Computed values

crystal & theory & remark & result \\
\hline
I41/amd YSi2(001) on Cm InGa3N4(010) [wurtzite (11-20)] & r²SCAN+rVV10 & this method failed a lab check: work of separation & work of separation 2.04 J/m² \\
cubic PbSe(100) deposited on orthorhombic GeAsSe(001) & r²SCAN+rVV10 with HSE06 band edges & - & valence offset (film less substrate) 1.26 eV \\
cubic GaP(110) deposited on tetragonal CuGaSe$_2$(110) & r²SCAN+rVV10 with HSE06 band edges & - & valence offset (film less substrate) -0.19 eV; conduction offset (film less substrate) 0.65 eV \\
Ta$_3$Au on a N-terminated diamond(111) substrate & DFT (r2SCAN) & - & interface energy 5.04 J/m² \\
triclinic HfZrO$_4$(001) [baddeleyite (001)]/cubic La$_2$Sn$_2$O$_7$(100) & r²SCAN+rVV10 & - & work of separation 1.80 J/m²; shortest distance across 2.03 Å; interface dipole 0.27 eV \\
I-42m Cu2CdSnTe4(001) on Pbcn Rh2S3(100) & r²SCAN+rVV10 with HSE06 band edges & - & valence offset (film less substrate) 0.07 eV; conduction offset (film less substrate) -0.57 eV \\
ScSe on 3C-SiC(001) & r²SCAN with HSE06 band edges & this method failed its lab check & electron barrier 0.15 eV; hole barrier 2.07 eV \\
Pt(111) on Pb-ended PbTiO3(100) (tetragonal perovskite structure) & r²SCAN+rVV10 & - & spacing 2.43 Å \\
Al0.5Ga0.5N/AlN on GaN(0001) & HSE06 + spin-orbit coupling & - & electron barrier from the first layer into the second 0.793 eV; calculated first layer's gap 4.121 eV; calculated second layer's gap 5.080 eV \\
junction between Al$_{0.6875}$Ga$_{0.3125}$P and GaAs$_{0.1875}$P$_{0.8125}$, coherently strained to (001)-oriented GaAs$_{0.1875}$P$_{0.8125}$ & HSE06 + spin-orbit coupling & - & electron barrier from the first layer into the second 0.446 eV; hole barrier from the first layer into the second -0.523 eV; calculated first layer's gap 2.198 eV; calculated second layer's gap 2.120 eV \\
Pm-3m ZrRu(110) on R-3m YOF(0001) & r²SCAN+rVV10 & - & shortest distance across 2.23 Å; interface dipole 1.04 eV \\
TiO$_2$(101) [P4$_2$/mnm]/hexagonal LiO(0001) & r²SCAN+rVV10 & - & work of separation 0.52 J/m²; shortest distance across 1.85 Å; interface dipole 1.53 eV \\